When Mg-doped tetragonal (P42/nmc) Hf0.5Zr0.5O2 with Mg on 3.12% of cation sites and compensating vacancies on 1.56% of O sites (clamped to the polar phase's (111) plane at -3% biaxial strain, in its own lowest orientation, one quasi-random Zr16Hf15MgO63 cell) is calculated with r2SCAN+rVV10 (remark: this method missed its lab check; the tetragonal cell is distorted, and is tetragonal only on average), the total energy relative to the ferroelectric orthorhombic (Pca2_1) film is -18.7 meV per formula unit.
We ran DFT (LDA) on Y-doped tetragonal (P42/nmc) Hf0.5Zr0.5O2 with Y on 6.25% of cation sites and compensating vacancies on 1.56% of O sites (clamped to the polar phase's (001) plane at -2% biaxial strain, in its own lowest orientation, one quasi-random Hf15Zr15Y2O63 cell) (remark: the same calculation in r2SCAN+rVV10 missed its lab check) and found that its total energy relative to the ferroelectric orthorhombic (Pca2_1) film is -11.2 meV per formula unit.
We ran RPA@r2SCAN on r2SCAN+rVV10 geometries on tetragonal (P42/nmc) HfO2 (clamped to the polar phase's (001) plane at -1% biaxial strain, in its own lowest orientation) (remark: the same calculation in r2SCAN+rVV10 missed its lab check) and found that its total energy relative to the ferroelectric orthorhombic (Pca2_1) film is 75.0 meV per formula unit.
We ran DFT (LDA) on Mg-doped tetragonal (P42/nmc) ZrO2 with Mg on 3.12% of cation sites and compensating vacancies on 1.56% of O sites (clamped to the polar phase's (001) plane at -2% biaxial strain, in its own lowest orientation, one quasi-random Zr31MgO63 cell) (remark: the same calculation in r2SCAN+rVV10 missed its lab check) and found that its total energy relative to the ferroelectric orthorhombic (Pca2_1) film is -16.3 meV per formula unit.
When Ce-doped t-Hf0.5Zr0.5O2 (P42/nmc, 6.25% Ce on cation sites) (clamped to the polar phase's (001) plane at -1% biaxial strain, in its own lowest orientation, one quasi-random Hf15Zr15Ce2O64 cell) is calculated with DFT-r2SCAN (remark: the same calculation in r2SCAN+rVV10 missed its lab check), the total energy relative to the ferroelectric orthorhombic (Pca2_1) film is 44.9 meV per formula unit.
We ran r2SCAN+rVV10 on monoclinic (P21/c) HfO2 with Ba on 3.12% of the cation sites and compensating vacancies on 1.56% of the O sites (clamped to the polar phase's (111) plane at -1% biaxial strain, in its own lowest orientation, one quasi-random Hf31BaO63 cell) (remark: not checked against measurements) and found that its total energy relative to the ferroelectric orthorhombic (Pca2_1) film is 42.4 meV per formula unit.
We ran DFT (LDA) on tetragonal (P42/nmc) HfO2 with Ti on 6.25% of the cation sites (clamped to the polar phase's (111) plane at +3% biaxial strain, in its own lowest orientation, one quasi-random Hf30Ti2O64 cell) (remark: the same calculation in r2SCAN+rVV10 missed its lab check; the tetragonal cell is distorted, and is tetragonal only on average) and found that its total energy relative to the ferroelectric orthorhombic (Pca2_1) film is 13.4 meV per formula unit.
When Al-doped tetragonal (P42/nmc) Hf0.5Zr0.5O2 with Al on 6.25% of cation sites and compensating vacancies on 1.56% of O sites (clamped to the polar phase's (001) plane at -3% biaxial strain, in its own lowest orientation, one quasi-random Hf15Zr15Al2O63 cell) is calculated with r2SCAN+rVV10 (remark: this method missed its lab check; the tetragonal cell is distorted, and is tetragonal only on average), the total energy relative to the ferroelectric orthorhombic (Pca2_1) film is -22.0 meV per formula unit.
We ran DFT-r2SCAN on monoclinic ZrO2, space group P21/c, with Ge substituted on 6.25% of the cation sublattice (clamped to the polar phase's (001) plane at -1% biaxial strain, in its own lowest orientation, one quasi-random Zr30Ge2O64 cell) (remark: not checked against measurements) and found that its total energy relative to the ferroelectric orthorhombic (Pca2_1) film is -29.2 meV per formula unit.
We ran DFT-PBEsol on antipolar orthorhombic (Pbca) ZrO2 with Ce on 6.25% of the cation sites (clamped to the polar phase's (001) plane at 0% biaxial strain, in its own lowest orientation, one quasi-random Zr30Ce2O64 cell) (remark: not checked against measurements) and found that its total energy relative to the ferroelectric orthorhombic (Pca2_1) film is -6.4 meV per formula unit.
When polar orthorhombic (Pca21) ZrO2 with Ca on 3.12% of the cation sites and compensating vacancies on 1.56% of the O sites (clamped to the polar phase's (111) plane at -1% biaxial strain, in its own lowest orientation, one quasi-random Zr31CaO63 cell) is calculated with DFT-r2SCAN (remark: not checked against measurements), the total energy relative to the ferroelectric orthorhombic (Pca2_1) film is 0.0 meV per formula unit.
When monoclinic (P21/c) ZrO2 with Gd on 6.25% of the cation sites and compensating vacancies on 1.56% of the O sites (clamped to the polar phase's (001) plane at +2% biaxial strain, in its own lowest orientation, one quasi-random Zr30Gd2O63 cell) is calculated with DFT (LDA) (remark: not checked against measurements), the total energy relative to the ferroelectric orthorhombic (Pca2_1) film is -59.4 meV per formula unit.
We ran HSE06 on r2SCAN+rVV10 geometries on Mg-doped m-HfO2 (P21/c), 3.12 cat% Mg, with 1.56% compensating O vacancies (clamped to the polar phase's (111) plane at -2% biaxial strain, in its own lowest orientation, one quasi-random Hf31MgO63 cell) (remark: not checked against measurements; the monoclinic phase is strongly distorted) and found that its total energy relative to the ferroelectric orthorhombic (Pca2_1) film is -21.9 meV per formula unit.
When tetragonal (P42/nmc) Hf0.5Zr0.5O2 with Ti on 6.25% of the cation sites (clamped to the polar phase's (001) plane at -2% biaxial strain, in its own lowest orientation, one quasi-random Hf15Zr15Ti2O64 cell) is calculated with DFT-r2SCAN (remark: the same calculation in r2SCAN+rVV10 missed its lab check; the tetragonal cell has distorted in this method), the total energy relative to the ferroelectric orthorhombic (Pca2_1) film is 40.4 meV per formula unit.
We ran DFT-r2SCAN on Ce-doped t-HfO2 (P42/nmc, 6.25% Ce on cation sites) (clamped to the polar phase's (111) plane at -2% biaxial strain, in its own lowest orientation, one quasi-random Hf30Ce2O64 cell) (remark: the same calculation in r2SCAN+rVV10 missed its lab check; the tetragonal cell is distorted, and is tetragonal only on average) and found that its total energy relative to the ferroelectric orthorhombic (Pca2_1) film is 19.7 meV per formula unit.
When monoclinic HfO2, space group P21/c, with Si substituted on 6.25% of the cation sublattice (clamped to the polar phase's (001) plane at 0% biaxial strain, in its own lowest orientation, one quasi-random Hf30Si2O64 cell) is calculated with DFT-PBEsol (remark: not checked against measurements), the total energy relative to the ferroelectric orthorhombic (Pca2_1) film is -28.5 meV per formula unit.
When tetragonal P42/nmc Hf0.5Zr0.5O2 (clamped to the polar phase's (111) plane at -2% biaxial strain, in its own lowest orientation, one quasi-random Hf16Zr16O64 cell) is calculated with DFT-r2SCAN (remark: the same calculation in r2SCAN+rVV10 missed its lab check; the tetragonal cell is distorted, and is tetragonal only on average), the total energy relative to the ferroelectric orthorhombic (Pca2_1) film is 16.7 meV per formula unit.
When Gd-substituted Pbca Hf0.5Zr0.5O2 (antipolar orthorhombic), Gd/(all cations) = 6.25%, compensating O vacancy site fraction = 1.56% (clamped to the polar phase's (001) plane at +3% biaxial strain, in its own lowest orientation, one quasi-random Hf15Zr15Gd2O63 cell) is calculated with DFT (LDA) (remark: not checked against measurements), the total energy relative to the ferroelectric orthorhombic (Pca2_1) film is -30.5 meV per formula unit.
When monoclinic (P21/c) ZrO2 with Ti on 6.25% of the cation sites (clamped to the polar phase's (111) plane at +2% biaxial strain, in its own lowest orientation, one quasi-random Zr30Ti2O64 cell) is calculated with HSE06 on r2SCAN+rVV10 geometries (remark: not checked against measurements), the total energy relative to the ferroelectric orthorhombic (Pca2_1) film is -7.5 meV per formula unit.
We ran DFT-PBEsol on polar orthorhombic (Pca21) HfO2 with Ca on 3.12% of the cation sites and compensating vacancies on 1.56% of the O sites (clamped to the polar phase's (111) plane at -2% biaxial strain, in its own lowest orientation, one quasi-random Hf31CaO63 cell) (remark: not checked against measurements) and found that its total energy relative to the ferroelectric orthorhombic (Pca2_1) film is 0.0 meV per formula unit.
When Si-doped t-Hf0.5Zr0.5O2 (P42/nmc, 6.25% Si on cation sites) (clamped to the polar phase's (111) plane at -2% biaxial strain, in its own lowest orientation, one quasi-random Hf15Zr15Si2O64 cell) is calculated with DFT-r2SCAN (remark: the same calculation in r2SCAN+rVV10 missed its lab check; the tetragonal cell is distorted, and is tetragonal only on average), the total energy relative to the ferroelectric orthorhombic (Pca2_1) film is -61.3 meV per formula unit.
When Sc-substituted Pbca Hf0.5Zr0.5O2 (antipolar orthorhombic), Sc/(all cations) = 6.25%, compensating O vacancy site fraction = 1.56% (clamped to the polar phase's (111) plane at +2% biaxial strain, in its own lowest orientation, one quasi-random Hf15Zr15Sc2O63 cell) is calculated with DFT-r2SCAN (remark: not checked against measurements), the total energy relative to the ferroelectric orthorhombic (Pca2_1) film is -2.5 meV per formula unit.
We ran HSE06 on r2SCAN+rVV10 geometries on La-substituted Pbca Hf0.5Zr0.5O2 (antipolar orthorhombic), La/(all cations) = 6.25%, compensating O vacancy site fraction = 1.56% (clamped to the polar phase's (001) plane at -3% biaxial strain, in its own lowest orientation, one quasi-random Hf15Zr15La2O63 cell) (remark: not checked against measurements) and found that its total energy relative to the ferroelectric orthorhombic (Pca2_1) film is -73.5 meV per formula unit.
When monoclinic ZrO2, space group P21/c, with Si substituted on 6.25% of the cation sublattice (clamped to the polar phase's (001) plane at -3% biaxial strain, in its own lowest orientation, one quasi-random Zr30Si2O64 cell) is calculated with DFT-r2SCAN (remark: not checked against measurements), the total energy relative to the ferroelectric orthorhombic (Pca2_1) film is -41.4 meV per formula unit.
We ran DFT-PBEsol on Sr-substituted Pbca HfO2 (antipolar orthorhombic), Sr/(all cations) = 3.12%, compensating O vacancy site fraction = 1.56% (clamped to the polar phase's (111) plane at 0% biaxial strain, in its own lowest orientation, one quasi-random Hf31SrO63 cell) (remark: not checked against measurements) and found that its total energy relative to the ferroelectric orthorhombic (Pca2_1) film is -15.3 meV per formula unit.
We ran HSE06 on r2SCAN+rVV10 geometries on Ca-doped m-Hf0.5Zr0.5O2 (P21/c), 3.12 cat% Ca, with 1.56% compensating O vacancies (clamped to the polar phase's (001) plane at -2% biaxial strain, in its own lowest orientation, one quasi-random Zr16Hf15CaO63 cell) (remark: not checked against measurements) and found that its total energy relative to the ferroelectric orthorhombic (Pca2_1) film is -42.9 meV per formula unit.
When strontium-doped ZrO2 in the polar Pca2_1 phase, Sr on 3.12% of cation sites with compensating V_O on 1.56% of O sites (clamped to the polar phase's (001) plane at -1% biaxial strain, in its own lowest orientation, one quasi-random Zr31SrO63 cell) is calculated with DFT-r2SCAN (remark: not checked against measurements), the total energy relative to the ferroelectric orthorhombic (Pca2_1) film is 0.0 meV per formula unit.
We ran HSE06 on r2SCAN+rVV10 geometries on antipolar orthorhombic (Pbca) ZrO2 with Al on 6.25% of the cation sites and compensating vacancies on 1.56% of the O sites (clamped to the polar phase's (111) plane at +1% biaxial strain, in its own lowest orientation, one quasi-random Zr30Al2O63 cell) (remark: not checked against measurements) and found that its total energy relative to the ferroelectric orthorhombic (Pca2_1) film is 29.8 meV per formula unit.
When Y-doped m-ZrO2 (P21/c), 6.25 cat% Y, with 1.56% compensating O vacancies (clamped to the polar phase's (001) plane at +2% biaxial strain, in its own lowest orientation, one quasi-random Zr30Y2O63 cell) is calculated with DFT (LDA) (remark: not checked against measurements), the total energy relative to the ferroelectric orthorhombic (Pca2_1) film is -61.9 meV per formula unit.
When Y-Ta co-doped m-ZrO2 (P21/c), 6.25 cat% Y and 6.25 cat% Ta (clamped to the polar phase's (001) plane at 0% biaxial strain, in its own lowest orientation, one quasi-random Zr28Y2Ta2O64 cell) is calculated with DFT (LDA) (remark: not checked against measurements), the total energy relative to the ferroelectric orthorhombic (Pca2_1) film is -29.9 meV per formula unit.
We ran DFT-r2SCAN on polar orthorhombic (Pca21) ZrO2 (clamped to the polar phase's (111) plane at 0% biaxial strain, in its own lowest orientation) (remark: not checked against measurements) and found that its total energy relative to the ferroelectric orthorhombic (Pca2_1) film is 0.0 meV per formula unit.
We ran DFT-PBEsol on antipolar orthorhombic (Pbca) ZrO2 with Ba on 3.12% of the cation sites and compensating vacancies on 1.56% of the O sites (clamped to the polar phase's (111) plane at 0% biaxial strain, in its own lowest orientation, one quasi-random Zr31BaO63 cell) (remark: not checked against measurements) and found that its total energy relative to the ferroelectric orthorhombic (Pca2_1) film is -10.8 meV per formula unit.